Calculated properties

Nb$_{2}$Pt (1 0 1) in No. 140, film 12.0 angstroms in thickness by HISS (remark: doubtful: it includes the strain energy of another functional's geometry) -> γ$_{surf}$ 2.8 J/m2
ScZrRuCo (1 1 0) in No. 216, film 11.2 angstroms in thickness by r²SCAN+rVV10 -> γ$_{surf}$ 2.4 J/m2